r2SCAN gives Sc4GeSiN2 in P-6m2 a CIE 1976 lightness of 77, a redness (a*) of 1, a colour coordinate b* of -4 and a C*_ab of 4.
r2SCAN+rVV10 predicts that C16H12N2O3 in P-1 has a calculated minimum vertical gap between the valence and conduction bands of 2.46 eV.
r2SCAN gives Zn13Y in Fm-3c an elastic constant C11 of 172 GPa, an elastic constant C12 of 58.3 GPa and an elastic constant C44 of 35.4 GPa.
r2SCAN predicts that Cu4Sm3Ge4 in Immm has a rigidity modulus of 67.4 GPa, an E of 166 GPa, a Poisson ratio of 0.23, a density of 8.27 g cm⁻³, a B of 102 GPa and a Ranganathan–Ostoja-Starzewski anisotropy index of 0.19.